Computed values

With r²SCAN, we obtain for Co2PuSi2 (space group No. 69) (+1.5% axial strain in the [100] direction) a density of states within about 0.4 eV of the Fermi level of 0.755 states/eV per atom, a spin polarisation near the Fermi level of -3.72 % and a largest spin moment on one atom of 4.915 μB.
With r²SCAN-L, we obtain for MnHf6AsP (space group No. 174) (spin polarization neglected) a volume of 18.4 Å³/atom.